DFT results

When the reaction Hf-O-H* + LaCp3 → Hf-O-La(C5H5)2* + CpH (next cycle's ligand exchange; following O-H* + HfCl4 → O-HfCl3* + HCl and then O-HfCl3* + H2O → O-HfCl2(OH)* + HCl and then O-HfCl2(OH)* + H2O → O-HfCl(OH)2* + HCl and then O-HfCl(OH)2* + H2O → O-Hf(OH)3* + HCl; the grafted Hf is bonded to one O and one OH of the surface) on α-cristobalite SiO2(101) with 4.9 single silanols per nm² (1.63 nm² cell) is calculated with RPBE//r2SCAN+rVV10 (remark: r2SCAN+rVV10 missed its lab check on barriers), the transition-state energy relative to the adsorbed state is 0.56 eV, the apparent activation energy (TS relative to the separated reactants) is 0.74 eV, the reverse activation energy from the adsorbed products is 0.68 eV and the ΔE‡_overall, largest rise from any state to a subsequent one, desorption step included is 0.74 eV. We ran ωB97M-V//r2SCAN+rVV10 on the reaction H2 → H* + H* (opening one of the surface's Si-Si bonds) on Si(100)-(2×1), with one H on each dimer atom (1.18 nm² cell) (remark: r2SCAN+rVV10 missed its lab check on barriers) and found that its ΔE‡ (from the adsorbed state) is 2.72 eV and its apparent barrier (transition state vs. separated reactants) is 2.64 eV.